tetragonal Cl2O2RbTa (#123) | r2SCAN+rVV10 | net spin moment 0.00 μB/atom
LiClF2 (C2) | DFT (r2SCAN) | net spin moment 0.00 μB/atom
monoclinic LaO9P3 (#14) | DFT (r2SCAN) | net spin moment 0.00 μB/atom
monoclinic S3Ta (#11) | r2SCAN+rVV10 | net spin moment 0.00 μB/atom